1. adsorbate-free Si(001)-(2×1) strained biaxially by −1.5% in the surface plane, reaction Al (adatom) + Si (top layer) → Al (top layer) + Si (adatom) (an adatom's exchange into the top layer), 2.29 nm² cell: RPBE//r²SCAN+rVV10 (remark: not checked against measurements; a lower path may exist) activation barrier 1.43 eV, reverse barrier from an intermediate 1.02 eV
2. low-cristobalite SiO2(101) with 4.9 single silanol groups per square nanometre, reaction O-H* + SiH2I2 → O-SiH2I* + HI (first ligand exchange), 1.63 nm² cell: r²SCAN+rVV10 Bader charge of reacting O (TS) -1.55 e, Bader charge of reacting H (TS) 0.66 e, Bader charge of reacting Si (TS) 2.61 e, Bader charge of reacting I (TS) -0.58 e
3. amorphous oxide with a metal composition of In:Ga:Zn = 1:1:2, Zn atom (bonded to 4 O; 3.95 Å from the defect) at interstitial H (charge +1; as a hydroxyl; nearest metals Zn at 2.6 Å, In at 2.6 Å, In at 2.8 Å, Zn at 2.8 Å and Ga at 3.0 Å): r²SCAN (remark: not checked against measurements; a learned potential made the glass; without the cell's charged background, about 0.2 eV higher per unit of positive charge; with the core hole its sign may differ) ΔE_B(Zn 1s, initial state) with respect to the pristine-film Zn average -0.24 eV, initial-state Zn 1s core-level binding energy shift relative to the same atom in the defect-free structure -0.28 eV
4. wurtzite GaN [P63mc], interstitial H next to interstitial N, charge +1, spin 1/2, about C1 symmetry, nucleus: N with 1 N at 1.34 Å and 2 Ga at 1.91 to 1.92 Å, part of the defect and with the most spin: r²SCAN on HSE06 geometries ¹⁴N quadrupole coupling constant e²qQ/h -3.60 MHz, site spin magnetisation (Voronoi-cell integration) 0.633 electrons
5. N(CH3)2 transfer from Al(N(CH3)2)3Cl* to the Al/Rh-terminated RhAl(110) surface to give Al(N(CH3)2)2Cl* and N(CH3)2*: RPBE//rev-vdW-DF2 (remark: the barrier may be too low, as DFT didn't follow the whole path) activation energy from the adsorbed reactant 0.81 eV
6. amorphous oxide with a metal composition of In:Ga:Zn = 2:1:3, O atom (bonded to 3 In and 1 Ga; to 2 In and 1 Ga without the defect; 3.64 Å from the defect) at an O vacancy holding one H (charge -1; as H on metal; the missing O was bonded to 1 In, 2 Ga and 1 Zn; nearest metals Ga at 1.3 Å, In at 1.7 Å, Zn at 2.7 Å, Ga at 3.1 Å and Zn at 3.3 Å): r²SCAN (remark: such values missed their lab check; a learned potential made the glass; metals trap two of the electrons, and in HSE06 such forms are almost never as stable as charge +1) ¹⁷O C_Q -2.52 MHz, quadrupole asymmetry parameter η 0.79
7. gas-phase dissociative electron attachment e⁻ + MgCpBr → MgBr⁻ + Cp: r²SCAN-D4//ωB97X-D3(BJ) (remark: not checked against measurements) thermochemical onset at 0 K 1.97 eV
8. CHCHCHC/Pt(111) adsorption system: rev-vdW-DF2 shortest C-Pt distance (adsorbate C, surface Pt) 1.97 angstrom, longest carbon-carbon bond length in the adsorbate 1.45 angstrom, longest intra-adsorbate C-H bond length 1.10 angstrom
9. pristine (111) facet of Cu, ordered monolayer of the carboxylic acid C19H38O2 (R-COOH → RCOO* + ½ H2, R = octadecyl), 3.64 molecules per nm², 1 per cell: optB88-vdW on rev-vdW-DF2 geometries (remark: this kind of calculation missed its lab check; such changes were mostly too negative; noisy by about 0.05 eV) coating-induced work function change -0.81 eV
10. BCl3* dissociation to BCl2* + Cl* on B/Mo(321) with 23.4 B atoms/nm², 1.11 nm² cell: optB88-vdW//rev-vdW-DF2 (remark: not checked against measurements; the surface itself rearranges; the layer rearranges into a lower form than its reference; an adsorbed state may be short-lived; the layer has a lower arrangement that the search missed) ΔE of reaction with adsorbates at infinite separation -0.53 eV
11. an O vacancy in a stack of amorphous HfO2 between TaN(001) electrodes, 1.9 Å from the electrode's outer plane at interface 2, at a site bonded to 2 Hf + 1 Ta, 8.0×10¹³ per cm²: HSE06 (remark: one site in one model; the defect moves or rebonds away from this site) ΔN_Bader of the electrode due to the defect (positive for electrons gained) 1.03
12. silicon carbide (SiC) [P63mc, hexagonal], Si on C's site at the double Shockley stacking fault (6,2) on (0001), 4H polytype, Zhdanov numbers counted towards the Si face, charge 0: r²SCAN (VASP) minimum Si–Si separation at the site nearest the fault 2.143 angstrom, off-center displacement of Si at the site closest to the fault plane 0.01 angstrom, minimum Si–Si separation far from the fault plane 2.146 angstrom, off-center displacement of Si far from the fault 0.02 angstrom, relaxation volume far from the fault 15.7 Å³
13. cyclo[CCH(O)CH2CH2CCHCH2CH2]* on Ir(111): rev-vdW-DF2 Bader net charge Q_ads -0.68 e, work function change upon adsorption at one adsorbate per 1.03 nm² -1.21 eV, highest adsorbate normal-mode frequency (harmonic approximation) 2998 1/cm
14. Cu2O(100) with 5.6 bridging OH per nm² (a model of copper's native oxide), trichloro(cyclopentadienyl)hafnium adsorbed, 1.43 nm² cell: r²SCAN+rVV10 (remark: includes a rearrangement of the surface) shortest distance from the molecule's Hf to the surface's O 2.04 angstrom, shortest distance from the molecule's Cl to the surface's Cu 2.19 angstrom, shortest distance from the molecule's Cl to the surface's H 2.35 angstrom, adsorption-induced elongation of the molecule's longest-stretched Hf-Cl bond 11 %, Bader net charge of the adsorbate -0.06 e
15. amorphous oxide with a metal composition of In:Ga:Zn = 1:4:1, Ga atom (bonded to 5 O; 2.78 Å from the defect) at an O vacancy holding two H (charge 0; as two H on metals; the missing O was bonded to 3 Ga; nearest metals Ga at 1.8 Å, Ga at 2.0 Å, Ga at 2.4 Å, Ga at 2.8 Å and Zn at 3.2 Å): r²SCAN (remark: such values missed their lab check; a learned potential made the glass; the sign means little, as η is near 1) C_Q(⁷¹Ga) 9.3 MHz, quadrupole asymmetry parameter η 0.96
16. bare Co(0001), 3-hexyne adsorbed, 0.84 nm² cell: r²SCAN+rVV10 change in surface dipole moment per simulation cell upon adsorption (positive when its positive end faces outward) 0.49 e Å, change in work function upon adsorption -1.06 eV, adsorption-energy ZPE correction -0.01 eV, harmonic adsorption entropy at 250 °C and 1 bar -204 J/(mol K)
17. gaseous SiH2ClOCH(CH3)2: ωB97X-D3(BJ) molecular dipole moment 1.83 D
18. cobalt disilicide (CoSi2) [Fm-3m, cubic], W diffusing by the vacancy mechanism, on Co's site, paired with a vacancy of Co, rich limits set by the pure elements or spontaneous vacancies, ignoring other compounds: PBEsol on r²SCAN geometries (remark: the same calculation in r2SCAN missed its lab check; an upper bound; a lower path may be missing; diffusion in real samples may be far faster) activation energy of diffusion with equilibrium vacancies, Co-rich 3.78 eV, activation energy of diffusion with equilibrium vacancies, Si-rich 2.04 eV
19. O vacancy in amorphous In–Ga–Zn–O with a cation ratio In:Ga:Zn of 2:1:1, mean over samples: DD-PBE0 (remark: a learned potential made the glass; not checked against measurements) trap depth below E_C of the (+2/0) level, with the energetically preferred site taken for each charge 0.09 eV
20. F-terminated β-Ga2O3(010) (11.6 F/nm²), ligand transfer F* + AlCl(CH3)2 → Cl* + AlF(CH3)2, which hands Cl to a top Ga atom (originally bonded to 3 F and 2 O; already with 1 Cl in place of as many F), 1.37 nm² cell: RPBE//r²SCAN+rVV10 (remark: r2SCAN+rVV10 missed its lab check on barriers; a higher saddle may lie on the way; the surface is metastable, as it has a lower form) activation energy from the adsorbed state 0.50 eV, saddle-point energy relative to the separated reactants -0.02 eV
21. F-modified H-Si(111) (originally one H on each top Si, 2.6 F/nm² in place of H), recoil ejection of SiF from the surface, kick along the outward normal to the group SiF as a whole, which has 3 Si-Si bonds to the surface and whose Si lies 1.62 Å below the highest atom, 1.15 nm² cell at 0 K, one trajectory after a recoil of 7.678 eV: r²SCAN molecular dynamics maximum restoring force on SiF 4.92 eV/Å, Δz of SiF at F_max 1.12 angstrom, outgoing polar angle θ_out of SiF at the point of escape 1 deg, E_trans,∥(SiF) on clearing the surface 0.00 eV, ro-vibrational KE of SiF upon detachment from the surface 0.04 eV, E_kin of the slab at the instant the ejected SiF clears the surface 1.09 eV
22. amorphous ternary oxide containing gallium and zinc in a mole ratio of 1 to 5, Zn atom (with a share of the trapped electrons; neighbours O at 1.95 and 2.11 Å; H at 2.01 Å; nearest metal Ga at 2.39 Å; 1.44 Å from the defect) at an O vacancy holding one H (charge -1; as H on metal; the missing O was bonded to 1 Ga and 3 Zn; nearest metals Zn at 1.4 Å, Zn at 1.9 Å, Zn at 2.0 Å, Ga at 2.3 Å and Zn at 3.3 Å): r²SCAN ΔSCF (remark: not checked against measurements; a learned potential made the glass; it may ionize in a larger cell; metals trap two of the electrons, and in HSE06 such forms are almost never as stable as charge +1; without the cell's charged background, about 0.2 eV higher per unit of positive charge) Zn 2p core-level shift (CLS) from the mean Zn binding energy in the pristine film 0.18 eV
23. zinc blende SiGe, complex of a vacant Ge site and a vacant Si site, an ordered alloy, charge +1, spin 1/2, about Cs symmetry, nucleus: Ge with 3 Si at 2.38 to 2.40 Å, 6.11 Å from the atom with the most spin: PBEsol on HSE06 geometries site spin magnetisation (Voronoi-cell integration) 0.196 electrons
24. isolated slab with 6 metal-atom layers built from bulk antipolar Pbca HfO2 in the (001) orientation, indexed on a 10.0 × 5.2 × 5.0 Å cell, at -1.5% biaxial strain, bare: r²SCAN+rVV10 (remark: not checked against measurements) ⟨M–O⟩ bond length of 2-coordinated surface O atoms 1.97 angstrom, avg. Bader charge of surface O (CN = 2) -1.23 e, ⟨M–O⟩ bond length of 3-coordinated surface O atoms 2.10 angstrom, avg. Bader charge of surface O (CN = 3) -1.29 e, ⟨M–O⟩ bond length of 4-coordinated surface O atoms 2.17 angstrom, avg. Bader charge of surface O (CN = 4) -1.32 e
25. a-SiN:H with 20 at.% H (Si44N62H26 model), reaction Si-H + NH3 → Si-NH2 + H2 of one molecule with one Si-H bond, at one 1.48 Å bond picked for a low transition state, with the attacked Si bonded to H at 1.48, N at 1.78, N at 1.81 and N at 1.82 Å, and the leaving H to 1 Si: r²SCAN+rVV10 (remark: the glass is a bond-switching model) zero-point energy correction to the pre-reaction complex energy (relative to the free gas and the empty glass) 0.07 eV, ΔE_ZPE at the TS (vs. free gas + empty glass) 0.00 eV, reaction zero-point correction ΔZPE (vs. free gas and empty glass, by-product outgassed) -0.17 eV
26. the gas-phase dissociative electron attachment e⁻ + RhO → Rh⁻ + O: ωB97M-V//ωB97X-D3(BJ) (remark: not checked against measurements; an atom's spin-orbit lowering may be too small) thermochemical onset at 0 K 3.04 eV
27. cubic aluminum arsenide, Si substituting for Al, charge +1, no free-carrier scattering, 1e20 defects/cm³, 300 K, relaxation-time approximation: PBEsol (partly with r²SCAN force constants) + T-matrix and Boltzmann transport (remark: the same calculation in r2SCAN missed its lab check on dopants that give free carriers; the defect's scattering is probably a little low) frequency below which phonons carry 50% of the heat 1.8 THz, phonon mean free path (MFP) at which cumulative κ reaches 50% of the total 380 nm
28. TiAl3 [I4/mmm], Cu on Ti's site: r²SCAN partial charge on copper from Bader analysis -0.69 e, local magnetic moment on Cu 0.0 Bohr magnetons, trace of the relaxation volume tensor -2.8 Å³, d_min(Cu-Al) 2.64 angstrom
29. gas-phase dissociative electron attachment e⁻ + NEtMe2 → (CH3)2NCHCH3 + H⁻, parent molecule: ethyldimethylamine: PBE0-D3(BJ)//ωB97X-D3(BJ) (remark: not checked against measurements) thermochemical onset at 0 K 3.09 eV
30. aqueous Si(CH3)2F-OSiH3, before any attack on the bond shown by the dash: ωB97M-V/SMD//B3LYP-D4 WBI of the Si–O bond to the leaving group 0.74, IAO partial charge of the central Si 1.80 e, IAO charge on the leaving O -1.01 e, HOMO energy level (E_HOMO) -10.592 eV, LUMO energy (may be a diffuse state) 0.923 eV
31. the reactant complex of the gas-phase oxidative addition Co(CH2CHCH2)(CO)2 + NH3 → CoH(CH2CHCH2)(NH2)(CO)2, singlet: PBE0-D3(BJ)//ωB97X-D3(BJ) (remark: not checked against measurements) H − H(separated reactants) at 298 K -36.5 kJ/mol
32. wurtzite zinc oxide [P63mc, hexagonal], complex of Cu substituting for Zn and F substituting for O, charge +1, spin 1/2, about Cs symmetry: r²SCAN on HSE06 geometries total net spin on copper atoms 0.65 electrons, total net spin on fluorine atoms 0.00 electrons, total net spin on oxygen atoms 0.33 electrons, total net spin on zinc atoms 0.03 electrons